{"compound": "H_i close to the Ge(001)–SiO₂ boundary", "system": "5.6 Å from interface 2 in a-SiO₂, bonded to 1 O for q = +1 and to 1 Si for q = -1", "method": "HSE06", "remark": "one site in one model; shallow levels aren't counted; its depth differs with its charge", "Fermi-level-independent charge state within the band gap of Ge [e]": 1}
{"compound": "the reaction H2* → 2 H* on Si-terminated PtSi(011) (axes b < a < c) precovered with 5.1 H per nm²", "system": "1.58 nm² cell", "method": "RPBE//rev-vdW-DF2", "remark": "not checked against measurements", "reaction energy at infinite separation of the adsorbed species [eV]": 0.39}
{"compound": "initial intermediate in aqueous-phase Si–Ge bond breaking by HF₂⁻ in the Si(GeH₃)(OH)₂–GeH₃ cluster model of SiGe", "system": "6 further explicit waters, etchant at 1 mol/L, associative path; at this point: adduct", "method": "ωB97M-V/SMD//B3LYP-D4", "Wiberg bond index of the Si–Ge bond to the leaving group": 0.85, "IAO charge on the central Si atom [e]": 1.29, "net atomic charge of the leaving Ge from IAO population analysis [e]": 0.12, "Si-F WBO (newly formed bond)": 0.40}
{"compound": "gaseous Al(NCO)2", "system": "name: bis(isocyanato)aluminium", "method": "binary-encounter-Bethe (BEB) theory on G0W0 levels//ωB97X-D3(BJ)", "remark": "not checked against measurements", "σ_ion (total, electron impact, 70 eV) [Å²]": 11.7, "σ_ion (total, electron impact, 100 eV) [Å²]": 11.8, "σ_ion (total, electron impact, 200 eV) [Å²]": 9.76, "σ_ion (total, electron impact, 500 eV) [Å²]": 5.94, "σ_ion (total, electron impact, 1000 eV) [Å²]": 3.66}
{"compound": "monoclinic hafnium oxide", "system": "pair made of N on the O site and Ta on the Hf site, O site with 3 Hf ligands, mean bond length 2.08 Å, net spin moment 0 μB when the charge is +2 and 1 μB when it is +1", "method": "HISS", "remark": "one charge is never the lowest (negative U); a lower electronic state was found; such values missed their lab check", "vertical PL energy, conduction band electron captured by the defect at q = +2 [eV]": 0.78}
{"compound": "RhF6 adsorbed on Si-terminated MnP-type RhSi(011) (axes b < a < c) precovered with 7.6 I per nm²", "system": "1.58 nm² cell", "method": "r2SCAN+rVV10//rev-vdW-DF2", "remark": "the same calculation in rev-vdW-DF2 missed its lab check on clean surfaces; the layer rearranges into a higher form than its reference, and a lower one may exist", "surface binding energy of the adsorbate, Eb (negative if bound) [eV]": -4.74}
{"compound": "Si on Ga's site with added H near the interface of pseudomorphic Al0.25Ga0.75N on GaN(0001)", "system": "4.2 Å into the Al0.25Ga0.75N from interface 1, the Ga face, (0001), of GaN against Al0.25Ga0.75N", "method": "HISS", "remark": "one site in one model; shallow levels aren't counted; the passivant doesn't stay bonded at the defect; its depth differs with its charge", "stable defect charge at EF − EV = 0, with EV that of GaN [e]": 2, "stable charge state at the CBM of GaN [e]": 0.00}
{"compound": "Ti transport along the symmetric Σ13 (510)[001] tilt grain boundary in bcc Mo", "method": "r2SCAN", "remark": "this method missed its lab check", "Arrhenius activation energy for diffusion along [001], including any point-defect formation term [eV]": 2.98, "Arrhenius activation energy for diffusion along [15̄0], including any point-defect formation term [eV]": 4.49, "change in diffusion activation energy from bulk to boundary (direction of lowest activation energy) [eV]": -1.58, "difference between grain-boundary and bulk activation energies plus segregation energy (lowest-barrier direction) [eV]": -1.68}